Al₂N₉Ti₈ in P3m1, non-spin-polarized; r2SCAN; density 4.85 g/cm³; cohesive energy 6.39 eV/atom; states at Fermi level 0.301 per eV per atom
BaLi₁₂Sn in Fm-3c; r2SCAN; density 1.63 g/cm³; energy above competing phases 64 meV/atom; cohesive energy 1.83 eV/atom; states at Fermi level 0.42 per eV per atom